{"compound": "the reaction Ru(hfac)2(CO)2* → Ru(hfac)(CO)2* + hfac* on Ru(0001) precovered with 0.6 hfac per nm²", "system": "1.59 nm² cell, hfac: hexafluoroacetylacetonate", "method": "r2SCAN+rVV10//rev-vdW-DF2", "remark": "the same calculation in rev-vdW-DF2 missed its lab check on clean surfaces' barriers; the clean surface was searched harder than the layer; DFT didn't follow the whole path; the clean surface's value is doubtful; it binds differently on the clean surface", "coverage-induced shift of the transition-state energy from its clean-surface value, both relative to the gas phase [eV]": 0.00}
{"compound": "(CH3)2NNH2* dissociation to N(CH3)2* + NH2* on Ir(111) with 3.1 acac/nm² preadsorbed", "system": "1.61 nm² cell, acac: acetylacetonate", "method": "r2SCAN+rVV10//rev-vdW-DF2", "remark": "the same calculation in rev-vdW-DF2 missed its lab check on clean surfaces' barriers; the layer has a lower arrangement that the search missed; the layer rearranges into a higher form than its reference, and a lower one may exist; the search may have missed a lower arrangement of the layer; it binds differently on the clean surface; the clean surface's cell may differ in width", "coverage-induced shift of the transition-state energy from its clean-surface value, both relative to the gas phase [eV]": 1.39}
{"compound": "reaction Rh(MeCp)(chd)* + O* → Rh(cyclo[C(CH2)CHCHCHCH])(chd)* + OH* on Rh(211) precovered with 7.9 O per nm²", "system": "1.78 nm² cell, chd: 1,3-cyclohexadiene", "method": "optB88-vdW//rev-vdW-DF2", "remark": "the same calculation in rev-vdW-DF2 missed its lab check on clean surfaces' barriers; the layer rearranges into a higher form than its reference, and a lower one may exist; it binds differently on the clean surface; the clean surface's cell may differ in width", "coverage-induced shift of the transition-state energy from its clean-surface value, both relative to the gas phase [eV]": 2.53}